DFT results

At the r2SCAN level, InAlP₂ (I4̄2d) ((001) biaxial strain, ε = -1.5%) shows a strain energy of 3.790 meV atom⁻¹ and an average in-plane normal stress (+ tensile, − compressive) of -1.795 GPa.